Computed values

- Rb2CuAgZn2Se4 (space group C2/m): HLE17 CBM effective mass 0.32 m_0
- Ir4 P4 Se3 Te1 (space group #146): DFT-PBEsol CBM effective mass 0.55 m_0
- ordered Sn0.3Ge0.1Si0.6 (space group #160): HSEsol CBM effective mass 0.26 m_0
- W2MoS5Te (space group P3m1): DFT (LDA) (remark: doubtful: the gap is so narrow that the bands may be inverted) CBM effective mass 0.44 m_0